{"compound": "orthorhombic Na₂BrCl", "space_group": "Cmmm, orthorhombic", "method": "DFT (PBEsol)", "volume [Å³/atom]": 33.5}
{"compound": "hexagonal AlNi₂Zr", "space_group": "P6₃/mmc, hexagonal", "method": "SCAN", "volume [Å³/atom]": 14.3}
{"compound": "Ca2SiGeO6", "space_group": "Fm-3m", "method": "r2SCAN+D3(BJ)", "volume [Å³/atom]": 9.6}
{"compound": "tetragonal GaIn₂Sc₂La", "space_group": "I4/mmm, tetragonal", "method": "DFT (r2SCAN)", "volume [Å³/atom]": 23.8}